| crystal | space group | case | method | surface energy [J/m2] |
|---|---|---|---|---|
| InCuLa2S5 | Pnma | (001) facet | r²SCAN | 0.68 |
| ZrBi6O12 | R-3 | (10-10) facet | r²SCAN | 0.24 |